1. La$_{2}$Y$_{3}$Ga$_{4}$ (#14): r2SCAN meta-GGA EFG V$_{zz}$ (La) 7.18 ×10²¹ V/m², (V$_{xx}$ − V$_{yy}$)/V$_{zz}$ at the La site 0.76, La quadrupolar coupling constant C$_{Q}$ (absolute value) 35.8 MHz, highest La NQR frequency 7.20 MHz
2. Ag$_{5}$ZnF$_{8}$ (#82): r2SCAN shifted to the HSE06 gap n$_{∞}$ 2.11, electronic dielectric constant 4.43, RI at 589 nm 3.34, optical birefringence (λ → ∞) 0.374, birefringence at a wavelength of 589 nm 2.005, photon energy at which the direct absorption coefficient reaches 1 μm⁻¹ 1.91 eV